Simulation summary

GGA-PBEsol run on SiO2 (R32) finished: formation enthalpy = -2.83 eV per atom; vs experiment: SiO2 (alpha, P3121): formation enthalpy = -910.94 kJ/mol (298 K)